DFT results

Pd14CrTe [P4/mmm], neutral point defect V_Pd (site 4 of 5), 32-atom supercell, referenced to the pure elements / DFT (r2SCAN) / defect formation enthalpy ΔHf 0.6 eV
BiLa4As2 [P21/m], neutral point defect Ne_i, 28-atom supercell, referenced to the pure elements / DFT (PBEsol) / defect formation enthalpy ΔHf 1.3 eV
SrScAgSeTe2 [Cmcm], neutral O interstitial, 36-atom cell, from the pure elements / DFT (PBEsol) / defect formation enthalpy ΔHf -1.8 eV
Pb2Sn4Se5Te [P3m1], neutral Pb-on-Se antisite (site 2 of 5), 36-atom cell, from the pure elements / hybrid DFT (HSE06) (remark: doubtful: it includes the strain energy of another functional's geometry) / defect formation enthalpy ΔHf 2.6 eV
YbP [Fm-3m], neutral H interstitial, 32-atom cell, P-rich / DFT (PBEsol) / defect formation enthalpy ΔHf -0.2 eV
Sn3GeS2Se6 [P3m1], neutral point defect S_Se (site 2 of 6), 36-atom supercell, referenced to the pure elements / rev-vdW-DF2 / defect formation enthalpy ΔHf -0.3 eV
Sc3Ir3Ge2Si [P31m], neutral Sc-on-Ir antisite, 27-atom cell, from the pure elements / TPSS (remark: doubtful: it includes the strain energy of another functional's geometry) / defect formation enthalpy ΔHf 1.1 eV
Au12Pd3V [P4/mmm], neutral point defect Pd_Au (site 2 of 5), 32-atom supercell, referenced to the pure elements / DFT (r2SCAN) / defect formation enthalpy ΔHf -0.2 eV
Mo2V [I4/mmm], neutral point defect Va_Mo, molybdenum-rich, 27 atoms/cell / DFT-LDA (remark: doubtful: it includes the strain energy of another functional's geometry) / defect formation enthalpy ΔHf 4.5 eV
Ag2Au10Ca [P-1], neutral point defect V_Ag, 26-atom supercell, referenced to the pure elements / SOGGA11 (remark: doubtful: it includes the strain energy of another functional's geometry) / defect formation enthalpy ΔHf 0.7 eV
Pb6SSe3Te2 [P4mm], neutral point defect S_Se (site 3 of 3), 24-atom supercell, referenced to the pure elements / rev-vdW-DF2 (remark: doubtful: it includes the strain energy of another functional's geometry) / defect formation enthalpy ΔHf -0.1 eV
In5As2Sb3 [Cm], neutral point defect In_Sb (site 1 of 2), 30-atom supercell, referenced to the pure elements / hybrid DFT (HSE06) (remark: doubtful: it includes the strain energy of another functional's geometry) / defect formation enthalpy ΔHf 2.0 eV
Hg2Cd2STe3 [Pmm2], neutral point defect H_i, 32-atom supercell, referenced to the pure elements / r²SCAN+SOC (remark: doubtful: it includes the strain energy of another functional's geometry) / defect formation enthalpy ΔHf 0.9 eV
pseudo-hollandite Cr5TlS8, neutral point defect V_Cr (site 2 of 3), 28-atom supercell, referenced to the pure elements / PET-OMat-S (machine-learned potential) (remark: not the ground state) / defect formation enthalpy ΔHf 2.4 eV
Al2Au4ScCa [R-3m], neutral point defect Sc_Ca, 32-atom supercell, referenced to the pure elements / MACE-MPA-0 (machine-learned potential) / defect formation enthalpy ΔHf -0.2 eV
ZrTi4Fe5 [P4/mmm], neutral Ti-on-Zr antisite, 40-atom cell, from the pure elements / MACE-MPA-0 (machine-learned potential) / defect formation enthalpy ΔHf -0.3 eV
Nb7TaN4 [P3m1], neutral point defect Nb_Ta, 48-atom supercell, referenced to the pure elements / hybrid DFT (HSE06) (remark: doubtful: it includes the strain energy of another functional's geometry) / defect formation enthalpy ΔHf 0.0 eV
Ir2Mo5Nb [P-4m2], neutral point defect V_Nb, 32-atom supercell, referenced to the pure elements / r²SCAN+SOC (remark: doubtful: it includes the strain energy of another functional's geometry) / defect formation enthalpy ΔHf 2.9 eV
RuMo7N8 [P3m1], neutral point defect H_i, 32-atom supercell, referenced to the pure elements / DFT (PBEsol) / defect formation enthalpy ΔHf 1.7 eV
Pt5Nb4Ge5 [P1], neutral point defect V_Ge (4-fold site), 28-atom supercell, referenced to the pure elements / r²SCAN+rVV10 / defect formation enthalpy ΔHf 4.4 eV
MoWTa6 [I4/mmm], neutral point defect W_Mo, 32-atom supercell, referenced to the pure elements / PET-OMAD-S (machine-learned potential) / defect formation enthalpy ΔHf 0.2 eV
Hf6NbC7 [R-3m], neutral C vacancy (site 4 of 4), 42-atom cell, from the pure elements / DFT (r2SCAN) / defect formation enthalpy ΔHf 1.5 eV
SnSi7C8 [C2], neutral point defect C_i, 48-atom supercell, referenced to the pure elements / r²SCAN+D3(BJ) / defect formation enthalpy ΔHf 5.8 eV
AlCuNiZr [P-3m1], neutral point defect Zr_Cu, 32-atom supercell, referenced to the pure elements / DFT (PBEsol) / defect formation enthalpy ΔHf 2.7 eV
Al3InP2As2 [P3m1], neutral point defect P_Al (next to 4 P), 32-atom supercell, referenced to the pure elements / DFT (PBEsol) / defect formation enthalpy ΔHf 2.5 eV
Lu5Ge3O [P63/mcm], neutral point defect V_Ge, 36-atom supercell, referenced to the pure elements / hybrid DFT (HSE06) (remark: doubtful: it includes the strain energy of another functional's geometry) / defect formation enthalpy ΔHf 3.8 eV
Zn8Ir4Ca [I4/mmm], neutral point defect Ca_Ir, 26-atom supercell, referenced to the pure elements / PET-OMAD-S (machine-learned potential) / defect formation enthalpy ΔHf 1.5 eV
Ca2PtPd3Si4 [P-4m2], neutral Pt-on-Si antisite (site 1 of 3), 40-atom cell, from the pure elements / SCAN+rVV10 (remark: doubtful: it includes the strain energy of another functional's geometry) / defect formation enthalpy ΔHf 0.2 eV
Zn4SSe3 [P3m1], neutral point defect V_Se (site 2 of 3), 32-atom supercell, referenced to the pure elements / r²SCAN+D3(BJ) / defect formation enthalpy ΔHf 4.0 eV
K2B2Se7 [P-1], neutral point defect V_K, 44-atom supercell, referenced to the pure elements / MACE-MPA-0 (machine-learned potential) / defect formation enthalpy ΔHf 2.1 eV
AlAg2Pd2 [I4/mmm], neutral point defect V_Ag, 25-atom supercell, referenced to the pure elements / PET-OMat-S (machine-learned potential) / defect formation enthalpy ΔHf 0.9 eV
SrCuInSe3 [P21/m], neutral In vacancy, 24-atom cell, from the pure elements / MACE-MPA-0+D3(BJ) (machine-learned potential) / defect formation enthalpy ΔHf 3.0 eV